{"compound": "orthorhombic Sr2ScAlO5", "space_group": "Cmc2_1", "system": "at a temperature of 300 K", "method": "r2SCAN", "wavenumber below which modes carry 50% of the heat in a polycrystal with 100 nm grains [1/cm]": 105, "wavenumber below which modes carry 90% of the heat in a polycrystal with 100 nm grains [1/cm]": 350}
{"compound": "half-Heusler YAuPb", "method": "r2SCAN + spin-orbit coupling", "remark": "The undoped crystal's own electrons and holes change the coefficient by 10 μV/K or more up to 10²⁰ per cm³ at 300 K, up to 10²⁰ at 600 K and up to 10²⁰ at 900 K, and the second set's often at heavier doping and lower temperature too. Those values, of which some even have their sign reversed, hang on the overlap, and on giving electrons and holes the same relaxation time. r2SCAN can close a real gap. HSE06 gives these bands no gap", "thermopower of the undoped material at 300 K assuming DOS-proportional scattering [μV K⁻¹]": 55, "thermopower of the undoped material at 600 K assuming DOS-proportional scattering [μV K⁻¹]": 41, "thermopower of the undoped material at 900 K assuming DOS-proportional scattering [μV K⁻¹]": 30}
{"compound": "delafossite YbAgO2", "method": "r2SCAN", "per-axis rms displacement of Ag atoms from equilibrium at 298 K [Å]": 0.132, "per-axis rms displacement of Yb atoms from equilibrium at 298 K [Å]": 0.074, "per-axis rms displacement of O atoms from equilibrium at 298 K [Å]": 0.081}
{"compound": "monoclinic Mn2Fe(PO4)3", "space_group": "C2/c", "method": "r2SCAN+U", "P rms displacement from equilibrium along a, ⟨u_a²⟩^(1/2), at 298 K [Å]": 0.075, "b-axis RMS displacement of P at 298 K [Å]": 0.064, "square root of the c-axis mean-square displacement (MSD) of P at 298 K [Å]": 0.077, "O rms displacement from equilibrium along a, ⟨u_a²⟩^(1/2), at 298 K [Å]": 0.107, "b-axis RMS displacement of O at 298 K [Å]": 0.104, "square root of the c-axis mean-square displacement (MSD) of O at 298 K [Å]": 0.108}
{"compound": "chalcopyrite AgInS2", "system": "hole carriers", "method": "r2SCAN + spin-orbit coupling", "remark": "The undoped crystal's own electrons and holes change the coefficient by 10 μV/K or more up to 10¹⁸ per cm³ at 900 K, and the second set's often at heavier doping and lower temperature too. Those values hang on the gap, and on giving electrons and holes the same relaxation time. r2SCAN usually makes a gap too narrow. HSE06 gives these bands a gap of 1.48 eV", "thermopower S with 1e+18 carriers/cm³ at 300 K [μV K⁻¹]": 498, "thermopower S with 1e+19 carriers/cm³ at 300 K [μV K⁻¹]": 308, "thermopower S with 1e+20 carriers/cm³ at 300 K [μV K⁻¹]": 160, "thermopower S with 1e+21 carriers/cm³ at 300 K [μV K⁻¹]": 70}
{"compound": "cubic ordered Hg0.25Cd0.75Se", "space_group": "P-43m", "method": "r2SCAN + spin-orbit coupling", "remark": "The undoped crystal's own electrons and holes change the coefficient by 10 μV/K or more up to 10¹⁸ per cm³ at 600 K and up to 10¹⁹ at 900 K, and the second set's often at heavier doping and lower temperature too. Those values, of which some even have their sign reversed, hang on the gap, and on giving electrons and holes the same relaxation time. r2SCAN usually makes a gap too narrow. HSE06 gives these bands a gap of 0.94 eV", "intrinsic carrier conc. (T = 300 K) [cm⁻³]": 2e+14, "intrinsic carrier conc. (T = 600 K) [cm⁻³]": 8.3e+16, "intrinsic carrier conc. (T = 900 K) [cm⁻³]": 8.5e+17}
{"compound": "hexagonal In2BP3O12", "space_group": "P6_3/m", "system": "hole carriers", "method": "HSE06 + spin-orbit coupling", "remark": "The holes are so heavy that they may hop rather than move in bands, which the calculation assumes", "highest power factor normalised by the relaxation time at 300 K [×10¹⁰ W/(m K² s)]": 6.5, "highest power factor normalised by the relaxation time at 600 K [×10¹⁰ W/(m K² s)]": 7.1, "highest power factor normalised by the relaxation time at 900 K [×10¹⁰ W/(m K² s)]": 7.0}
{"compound": "clinopyroxene CaMnSi2O6", "system": "at a temperature of 300 K", "method": "r2SCAN+U", "median mean free path of heat-carrying phonons [nm]": 14, "median speed of heat-carrying phonons [km s⁻¹]": 3.6, "median phonon lifetime (heat-carrying modes) [ps]": 4.1}
{"compound": "orthorhombic PbBrCl", "space_group": "Pnma", "method": "r2SCAN+rVV10", "highest lattice vibrational frequency [1/cm]": 210, "frequency of the highest longitudinal optical (LO) mode at the Γ point [1/cm]": 210, "DOS-weighted average phonon frequency ω_av [1/cm]": 100, "Debye temp. (from avg. phonon frequency) [K]": 193, "maximum phonon gap width Δω_max [1/cm]": 0, "ZPVE [meV/atom]": 18.7}
{"compound": "cubic NaNiH3", "space_group": "Pm-3m", "system": "at a temperature of 600 K", "method": "r2SCAN", "cubic anharmonicity of the forces at classical thermal amplitudes as a percentage of the harmonic term": 29, "four-phonon share of heat-carrying phonon scattering in per cent": 22, "percentage contribution of tunneling to thermal conductivity": 2}
{"compound": "1T-TiS2", "space_group": "P-3m1", "method": "r2SCAN + spin-orbit coupling", "remark": "The undoped crystal's own electrons and holes change the coefficient by 10 μV/K or more up to 10¹⁹ per cm³ at 300 K, up to 10²⁰ at 600 K and up to 10²⁰ at 900 K, and the second set's often at heavier doping and lower temperature too. Those values hang on the gap, and on giving electrons and holes the same relaxation time. r2SCAN usually makes a gap too narrow. HSE06 gives these bands a gap of 0.57 eV", "σ_a/τ (undoped, 300 K) [×10¹⁸ per Ω m s]": 0.61, "σ_a/τ (undoped, 600 K) [×10¹⁸ per Ω m s]": 4.6, "σ_a/τ (undoped, 900 K) [×10¹⁸ per Ω m s]": 12, "intrinsic c-axis conductivity per unit relaxation time (σ_c/τ) at T = 300 K [×10¹⁸ per Ω m s]": 0.10, "intrinsic c-axis conductivity per unit relaxation time (σ_c/τ) at T = 600 K [×10¹⁸ per Ω m s]": 1.5, "intrinsic c-axis conductivity per unit relaxation time (σ_c/τ) at T = 900 K [×10¹⁸ per Ω m s]": 5.3}
{"compound": "Dy2O2(CN2)", "space_group": "P-3m1", "method": "r2SCAN", "strongest infrared line wavenumber [1/cm]": 2134, "integrated intensity of the strongest infrared absorption band [km/mol]": 3600, "sum of IR intensities [km/mol]": 7357, "highest polar longitudinal optical phonon frequency [1/cm]": 2230}
{"compound": "monoclinic Ba2Mn2As2O", "space_group": "C2/m", "system": "at a temperature of 300 K", "method": "r2SCAN", "cubic anharmonicity of the forces at classical thermal amplitudes as a percentage of the harmonic term": 20, "four-phonon share of heat-carrying phonon scattering in per cent": 13, "percentage contribution of tunneling to thermal conductivity": 3}
{"compound": "trigonal CaMnTeO6", "space_group": "P312", "method": "r2SCAN+U and HSE06", "highest polar longitudinal optical phonon frequency [1/cm]": 740}
{"compound": "rhombohedral GaF3", "space_group": "R-3c", "method": "r2SCAN", "static dielectric constant ε_0": 6.1}
{"compound": "half-Heusler MgCuSn", "method": "r2SCAN", "wavenumber shift per unit pressure of the highest-lying mode [cm-1/GPa]": 5.8, "Gruneisen parameter of the highest phonon mode": 1.84, "lowest mode Grüneisen constant from 50 cm-1 upwards": 1.84, "bulk modulus B [GPa]": 73}
{"compound": "tetragonal Na4NpO5", "space_group": "I4/m", "method": "r2SCAN", "magnetic moment [μB per atom]": 0.00}
{"compound": "orthorhombic CoB", "space_group": "Pnma", "method": "r2SCAN", "average linear thermal expansion coefficient at 1000 K [10⁻⁶/K]": 10.2}
{"compound": "cubic Mg6HfS8", "space_group": "Fm-3m", "system": "hole carriers", "method": "HSE06 + spin-orbit coupling", "thermopower S with 1e+18 carriers/cm³ at 300 K [μV K⁻¹]": 606, "thermopower S with 1e+19 carriers/cm³ at 300 K [μV K⁻¹]": 408, "thermopower S with 1e+20 carriers/cm³ at 300 K [μV K⁻¹]": 218, "thermopower S with 1e+21 carriers/cm³ at 300 K [μV K⁻¹]": 82}
{"compound": "monoclinic ZnNiP2O7", "space_group": "P2_1/c", "method": "r2SCAN+U and HSE06", "optical permittivity ε_opt": 2.96, "ε_ion": 4.52, "index of refraction (n)": 1.72, "n_max − n_min": 0.025, "R (below E_g)": 0.070, "electronic polarizability volume [Å³ per formula unit]": 11.2}
{"compound": "trigonal LaRh2O6", "space_group": "P-31m", "method": "r2SCAN", "per-axis rms displacement of La atoms from equilibrium at 0 K [Å]": 0.038, "per-axis rms displacement of Rh atoms from equilibrium at 0 K [Å]": 0.032, "per-axis rms displacement of O atoms from equilibrium at 0 K [Å]": 0.058}
{"compound": "ferroelectric RbH2PO4", "method": "r2SCAN", "static dielectric constant ε_0": 5.8, "experiment": "RbH2PO4 (tetragonal, I-42d): static permittivity = 22 (along c, 298 K, small-signal)"}
{"compound": "T2-MgAl2C2", "space_group": "P-3m1", "system": "at a temperature of 600 K", "method": "r2SCAN", "median mean free path of heat-carrying phonons [nm]": 9.6, "median speed of heat-carrying phonons [km s⁻¹]": 5.9, "median phonon lifetime (heat-carrying modes) [ps]": 1.6}
{"compound": "trigonal Mg2Al2S5", "space_group": "P-3m1", "system": "at a temperature of 300 K", "method": "r2SCAN+rVV10", "wavenumber below which modes carry 50% of the heat in a polycrystal with 100 nm grains [1/cm]": 119, "wavenumber below which modes carry 90% of the heat in a polycrystal with 100 nm grains [1/cm]": 207}